We ran DFT (r2SCAN) on rhombohedral As2In7P5 (space group R3m) and found that its directional harmonic mean hole mass ⟨1/m_h*⟩⁻¹ is 0.138 m0. We ran r2SCAN+D4+SOC on monoclinic Fr2CsK3I6 (francium cesium potassium iodide) (space group C2/m) and found that its directional harmonic mean hole mass ⟨1/m_h*⟩⁻¹ is 1.135 m0.